Calculated properties

Formula & Theory & Remark & Upper-terrace diffusion barrier (hopping) [eV] & Barrier to adatom hopping along the ascending step edge, on the lower terrace side [eV] & Activation energy for hopping down over the step edge, starting at the upper edge [eV] & Step-edge (Ehrlich–Schwoebel) barrier for interlayer hopping, descent saddle minus terrace saddle [eV] & Activation energy for step descent via the exchange mechanism, starting at the upper edge [eV] & Step-edge (Ehrlich–Schwoebel) barrier for interlayer exchange, descent saddle minus terrace saddle [eV] \\
\hline
a single Ru adatom at a B step (with a triangular microfacet), with Al in every third site of its edge, of Ru(0001) & PBEsol & the same calculation in r2SCAN+rVV10 missed its lab check on barriers; functionals disagree on its spin; the added element's arrangement is assumed & 0.859 & 0.781 & 0.817 & 0.273 & 0.233 & -0.311 \\
single Rh atom adsorbed at an A-type, square-microfaceted step of Cu(111) & RPBE & the same calculation in r2SCAN+rVV10 missed its lab check on barriers; the adatom is metastable, as it's lower once it enters or rearranges the surface & 0.092 & 0.465 & 0.916 & 0.732 & 0.096 & -0.088 \\